DFT results

InGaZnO4 (amorphous, low density, 5.53 g/cm³), In atom (bonded to 6 O; 3.42 Å from the defect) at interstitial H (charge -1; as a hydroxyl; nearest metals In at 2.6 Å, Ga at 2.6 Å, Ga at 3.1 Å, In at 3.3 Å and Ga at 3.4 Å) | r2SCAN meta-GGA (remark: not checked against measurements; a learned potential made the glass; metals trap two of the electrons, and in HSE06 such forms are almost never as stable as charge +1; without the cell's charged background, about 0.2 eV higher per unit of positive charge; with the core hole its sign may differ) | In 1s binding energy shift in the initial-state approximation, relative to the In mean in the pristine film: -0.06 eV | initial-state chemical shift of the In 1s XPS binding energy from the same atom's defect-free value: -0.09 eV